Simulation summary

Crystal & System & Method & Remark & Net number of unpaired spins (2.2 Å apart) \\
\hline
isolated system of one neutral beryllium atom and one neutral bismuth atom & different orbitals for different spins, lowest state found & scalar-relativistic LDA & unlike r2SCAN's & 1 \\